Calculated properties

LaZn4 in Cmcm
functional: HSE12
density of electronic states g(E) within roughly 0.4 eV on either side of the Fermi level: 0.429 states/eV per atom

orthorhombic ordered CdS$_{0.25}$Te$_{0.75}$ in No. 25, substitutional aluminum on the cadmium site (next to 4 Te), 1 out of 16
functional: PET-OMat-S+D3(BJ) (machine-learned potential)
substitution energy: 0.11 eV

monoclinic MnTe$_2$S$_6$ in No. 12
functional: HSEsol
magnetic moment: 0.33 μ_B/atom

trigonal PdAg$_5$Sn$_2$ in No. 156, (11-20) facet, thickness t = 6.1 Å
functional: HSE06
work function: 4.18 eV

Zn2SeTe in P3m1, neutral Zn vacancy (site 6 of 8), 48-atom cell, from the pure elements
functional: r2SCAN+D3(BJ)-ATM
remark: doubtful: it includes the strain energy of another functional's geometry
formation energy: 2.31 eV

Ta2Nb3VGe4 in Amm2
functional: PBEsol
V/N: 15.9 Å³/atom

hexagonal Cu$_3$Sn in No. 194, substitutional lead on the copper site, 1 out of 18
functional: PBEsol
remark: doubtful
substitution energy: 2.13 eV

cubic CaLaZnIn in No. 216
functional: PBEsol
min. optical phonon freq. at Γ (imag. as negative): 83.85 cm^-1

AlB2-type uranium diboride, (10-11) facet, thickness t = 11.0 Å
functional: PBEsol
surface formation energy: 3.00 J m-2

rhombohedral Cr$_2$MoVO$_6$ in No. 146, neutral chromium vacancy defect (site 1 of 2), vs. pure elements, 40 atoms/cell
functional: PBEsol
formation energy: 1.00 eV

rhombohedral MnFe in No. 166, (11-20) facet, thickness t = 6.1 Å
functional: MS1
remark: doubtful: the cells may be in different spin or electronic states, so their differences needn't come from the stated change
density of electronic states g(E) within roughly 0.2 eV on either side of the Fermi level: 0.693 states/eV per atom
spin polarisation near the Fermi level: 41.99 %
maximum local spin moment: 3.578 μ_B

monoclinic ZrGe$_2$Si$_3$N$_8$ in No. 9, neutral germanium self-interstitial, 28 atoms per supercell
functional: GW (G0W0@PBEsol)
computed widest band gap in the vicinity of the Fermi level: 2.062 eV
computed E$_{LUMO}$ − E$_{HOMO}$: 1.441 eV